{"compound": "Ir", "space_group": "Fm-3m", "system": "in compression along [100], other stresses relaxed", "method": "r²SCAN", "true compressive stress (at 0.8% compressive strain) [GPa]": 3.97, "true compressive stress (at 2% compressive strain) [GPa]": 10.2, "true compressive stress (at 4% compressive strain) [GPa]": 20.7, "true compressive stress (at 6% compressive strain) [GPa]": 31.1, "true compressive stress (at 8% compressive strain) [GPa]": 40.7}
{"compound": "R3m-phase InGaZnO₄ doped on the Ga site at Si/(Si + Ga) = 11.1 at.% (1.4×10²¹ Si atoms/cm³)", "system": "crystal with separate Ga and Zn layers, neutral dopants in a periodic supercell, undoped r2SCAN lattice parameters, without SOC", "method": "TASK on r2SCAN geometries", "remark": "not checked against measurements", "band velocity relative to the undoped band's (corrected for the array's band folding, at the Fermi surface)": 0.99, "spectral weight kept by the unfolded band (at the Fermi surface) [%]": 98, "share of the band on Si (at the Fermi surface) [%]": 0.9, "share of the band on the replaced atom before doping (at the Fermi surface) [%]": 2.1}
{"compound": "amorphous multicomponent oxide with In, Ga and Zn cations in a mole ratio of 2:1:1", "system": "O atom (bonded to 2 In and 1 Ga; 3.97 Å from the defect) at interstitial H (charge +1; as a hydroxyl; nearest metals In at 2.5 Å, Ga at 2.7 Å, In at 2.7 Å, In at 2.8 Å and In at 3.1 Å)", "method": "r²SCAN", "remark": "such values missed their lab check; a learned potential made the glass", "quadrupole coupling C_Q of ¹⁷O [MHz]": 5.10, "field-gradient asymmetry η": 0.19}
{"compound": "amorphous InGaZnO₄ generated with a cooling rate of 270 K/ps", "system": "O atom (bonded to 1 In, 1 Ga and 2 Zn; 3.14 Å from the defect) at an O vacancy holding two H (charge +2; as one H on metal and a hydroxyl; the missing O was bonded to 1 In, 1 Ga and 2 Zn; nearest metals Ga at 1.8 Å, Zn at 2.1 Å, In at 2.3 Å, Zn at 2.5 Å and Zn at 3.3 Å)", "method": "HSE06 on r2SCAN geometries", "remark": "such values missed their lab check; a learned potential made the glass", "quadrupole coupling C_Q of ¹⁷O [MHz]": 2.20}
{"compound": "W (110), bare", "system": "MoCl5 adsorbed on a full inhibitor layer of dichlorodimethylsilane (bound by SiMe2Cl2 → SiC2H6* + 2 Cl*; 2.0 per nm²), lateral cell area 1.48 nm², under 10 Pa of gas", "method": "transition-state theory on rev-vdW-DF2//r2SCAN+rVV10", "remark": "not checked against measurements; the inhibitors move aside, over an unknown barrier; with estimated vibrations", "log10 of the equilibrium fractional coverage by the intact molecule, ignoring reactions (400 °C)": 0.0}
{"compound": "zinc-blende BP", "space_group": "F-43m", "system": "Sn on P's site, charge -1", "method": "PBEsol", "distance from Sn to B (the 4 nearest B) [Å]": 2.16, "stretching force constant between Sn and B (the 4 nearest B) [eV/Å²]": 10.7}
{"compound": "amorphous Al₂O₃ with a surface OH density of 7.2 nm⁻²", "system": "Br atom (bonded to Al of the surface) of reacted SiBr4 (split into Br3HOSi (with OH from the slab, with no bond to the surface) and Br (on Al)), coverage = 0.90/nm2", "method": "r2SCAN ΔSCF on r2SCAN+rVV10 geometries", "remark": "not checked against measurements; one small patch, and a learned potential made the glass; the surface is metastable, as it has a lower form; other products may be lower", "core-level Br 3d5/2 binding-energy shift (relative to Br bonded to Si in gaseous SiBr4) [eV]": -2.64, "initial-state part of the Br 3d5/2 shift (relative to Br bonded to Si in gaseous SiBr4) [eV]": -2.02, "final-state (screening) part of the Br 3d5/2 shift (relative to Br bonded to Si in gaseous SiBr4) [eV]": -0.62}
{"compound": "CO₂ on AlN(0001), top Al atoms three-quarters NH₂-terminated and one-quarter NH₃-terminated", "system": "coverage 1.00 per nm², reacted: CH2NO2 (with NH2 from the surface, on Al)", "method": "rev-vdW-DF2//r2SCAN+rVV10", "remark": "not checked against measurements; the slab has an unscreened polarization field; other products may be lower", "reactive adsorption energy from the gas (negative if exothermic) [eV]": -0.85}
{"compound": "2H-WS2", "space_group": "P63/mmc", "system": "interstitial Ru", "method": "DD-RSH-CAM", "distance from the Ru atom to its nearest neighbour, S (charge +2) [Å]": 2.39, "distance from the Ru atom to its nearest neighbour, S (charge +1) [Å]": 2.24, "distance from the Ru atom to its nearest neighbour, S (charge 0) [Å]": 2.21, "distance from the Ru atom to its nearest neighbour, S (charge -1) [Å]": 2.18, "distance from the Ru atom to its nearest neighbour, S (charge -2) [Å]": 2.17}
{"compound": "Al(NH₂)₃ → Al(NH₂)₂ + NH₂ (gas phase)", "method": "CCSD(T)//ωB97X-D3(BJ)", "remark": "not checked against measurements", "bond dissociation energy at 0 K [eV]": 4.60}
{"compound": "Al₃Os₂", "space_group": "I4/mmm, No. 139", "system": "Al_Os-V_Os pair", "method": "r²SCAN", "remark": "this method missed its lab check on diffusion in compounds; uses lower magnetic states in which it wasn't relaxed", "migration barrier (in the basal plane) [eV]": 2.28, "activation energy of diffusion, formation plus migration (in the basal plane, stoichiometric crystal at 300 °C) [eV]": 5.15, "migration barrier counted from the lowest metastable state on its path (in the basal plane) [eV]": 2.06}
{"compound": "loss of one H atom from adsorbed CH₃NH₂ to the surface, forming CH₃NH* and H*, on Si-terminated MoSi₂(112) in the tetragonal phase", "method": "rev-vdW-DF2", "remark": "not checked against measurements", "reaction energy (each species adsorbed separately) [eV]": -0.46}
{"compound": "the second transition state in the aqueous cleavage of the Si-H bond of Si(SiH3)F2-H (a cluster model of silicon) by HF", "system": "3 further explicit waters, etchant at 1 mol/L, associative path; at this point: Si-H breaks and H transfer", "method": "ωB97M-V/SMD//B3LYP-D4", "Si-H Wiberg bond order (bond to the leaving group)": 0.33, "intrinsic atomic orbital charge on the central Si [e]": 1.55, "intrinsic atomic orbital charge on the leaving H [e]": -0.27}
{"compound": "gaseous HfOI⁻", "system": "singlet, anion of: iodooxohafnium", "method": "ωB97X-D3(BJ)", "harmonic wavenumber (mode 1 of 3 in ascending order) [cm-1]": 102, "harmonic wavenumber (mode 2 of 3 in ascending order) [cm-1]": 168, "harmonic wavenumber (mode 3 of 3 in ascending order) [cm-1]": 918}
{"compound": "polar orthorhombic HfO₂ with Si substituting for 3.12% of the cations", "system": "unstressed, one Hf₃₁SiO₆₄ SQS, uniform polarization inversion, polar → tetragonal → reversed polar", "method": "HSE06 on r2SCAN+rVV10 geometries", "theoretical band gap (at the transition state) [eV]": 6.38}
{"compound": "single gas-phase pair of neutral V and Ag atoms", "system": "lowest state found, E(AB) − E(A) − E(B)", "method": "scalar-relativistic Hartree-Fock", "remark": "not checked against measurements", "interaction energy (1.2 Å apart) [eV]": 56.22, "interaction energy (1.3 Å apart) [eV]": 38.42, "interaction energy (1.4 Å apart) [eV]": 26.29, "interaction energy (1.5 Å apart) [eV]": 17.98, "interaction energy (1.6 Å apart) [eV]": 12.44, "interaction energy (1.8 Å apart) [eV]": 5.931}